Computed values

Mg-doped monoclinic HfO$_2$ (P21/c) with Mg on 3.12% of cation sites and charge-compensating vacancies on 1.56% of O sites, ε$_{xx}$ = ε$_{yy}$ = -1% referred to the polar phase's (001) plane, this phase's own lowest-energy orientation, one SQS realization, Hf$_{31}$MgO$_{63}$
functional: DFT (r2SCAN)
remark: not checked against measurements
shortest edge of the pseudocubic cell: 4.977 Å
middle edge of the pseudocubic cell: 5.187 Å
longest edge of the pseudocubic cell: 5.317 Å

CH3C(CH2)OH adsorbed on Ru(10-15)
functional: r2SCAN+rVV10//rev-vdW-DF2
remark: the same calculation in rev-vdW-DF2 missed its lab check
adsorption energy (negative if bound): -2.23 eV
formation energy (against CH4(g), H2O(g) and H2(g)): 1.50 eV